First-principles data

Q: What does DFT-LDA give for Hf2CN [R-3m]?
A: The DOS near E_F (about ±0.2 eV) is 0.228 states/eV per atom and the average band velocity magnitude at E_F is 8.877 10⁵ m/s.

Q: What does revTPSS give for orthorhombic ordered TiSi₀.₅Ge₀.₅ [Pmmm] (ε_[001] = -3%, uniaxial)?
A: The DOS near E_F (about ±0.2 eV) is 0.557 states/eV per atom.

Q: What does r2SCAN meta-GGA give for hexagonal LiMg [P6̄m2] (at the lattice parameters of LiCd)?
A: The DOS near E_F (about ±0.2 eV) is 0.451 states/eV per atom and the average band velocity magnitude at E_F is 8.690 10⁵ m/s.

Task: estimate the GGA-PBE result for Sb [Fm-3m].
Answer: DOS near E_F (about ±0.2 eV) 0.718 states/eV per atom and average band velocity magnitude at E_F 13.44 10⁵ m/s

Q: What does DFT-LDA give for hexagonal AuNi₄In₃ [P6̄m2]?
A: The DOS near E_F (about ±0.2 eV) is 1.165 states/eV per atom, the spin polarisation near the Fermi level is -55.27 % and the maximum site-projected spin moment is 0.521 μB.

Task: estimate the GGA-PBEsol result for orthorhombic IrCoCu₂Al₄ [Cmm2].
Answer: DOS near E_F (about ±0.2 eV) 0.093 states/eV per atom

Task: estimate the r²SCAN+rVV10 result for hexagonal NbWCo₆ [P6̄m2] ((0001) biaxial strain, ε_∥ = +2.4%, ε_⊥ = 0).
Answer: DOS near E_F (about ±0.2 eV) 0.940 states/eV per atom

Q: What does GGA-PBEsol give for monoclinic ZrHfSiGe [Pm] (at the lattice parameters of ZrTiSiGe)?
A: The DOS near E_F (about ±0.2 eV) is 0.212 states/eV per atom.